{"compound": "amorphous SiO2 with 4.1 Si-CH3 per nm²", "system": "MoCl5 adsorbed, 1.45 nm² cell", "method": "r2SCAN+rVV10", "remark": "not checked against measurements; one patch of a glass that a learned potential made; the slab may have a lower form", "molecular adsorption energy (negative if bound) [eV]": -0.53}